Simulation summary

PrIrGe2 in Immm; r2SCAN meta-GGA (remark: 4f levels left out); bandgap calculated with spin–orbit coupling (SOC) 0.00 eV
K2AcPuS4 in P2/m; r²SCAN+rVV10; magnetisation μ0M 0.25 T